First-principles data

La3YAu4Pb4 (space group C2/m)
functional: r2SCAN
Pb-site bond length averaged over the 3 nearest neighbours: 2.850 Å

HfO6Pd2 (space group P-31m, trigonal)
functional: MS2
theoretical Eg (direct): 1.794 eV

Pd2Sn2Y (space group I4/mmm, tetragonal)
functional: r2SCAN
spectral reflectance at 589 nm: 43.16 %
refractive index at 589 nm: 1.989
extinction coefficient k at 589 nm: 2.250
refractive index at 193 nm: 1.462
extinction coefficient k at 193 nm: 1.852

NiRhScSn (space group F-43m, cubic)
functional: PET-OMat-S (machine-learned potential)
bulk modulus K: 139 GPa